{"compound": "CdZn4Te5", "space_group": "R3m", "method": "TPSS", "remark": "doubtful: it includes the strain energy of another functional's geometry", "E_form [eV/atom]": -0.39}
{"compound": "MgCd2S3", "space_group": "P63mc", "method": "hybrid DFT (HSE06)", "remark": "doubtful: it includes the strain energy of another functional's geometry", "E_form [eV/atom]": -1.01}